DFT results

Zn2SnO4 (P4122) with Sb on 6.25% of the Zn sites (1.5×10²¹ cm⁻³), periodic array of neutral dopants, site beside 4 O, at the undoped r2SCAN lattice, site symmetry 2, no spin-orbit coupling
functional: LAK on r2SCAN geometries
remark: not checked against measurements
calculated mean energy of the Sb s level in the gap (above the valence band edge): 1.08 eV
calculated bottom of the Sb s level in the gap (above the valence band edge): 0.81 eV
calculated top of the Sb s level in the gap (above the valence band edge): 1.16 eV
filling of the Sb s level in the gap: 100 %
share on Sb of the Sb s level in the gap: 29 %